Calculated properties

According to r2SCAN meta-GGA, ZrMnNi (No. 38) (remark: 34% if the elements aren't told apart) has a fractional area of the dominant set of symmetry-equivalent faces on the Wulff polyhedron of 21 %.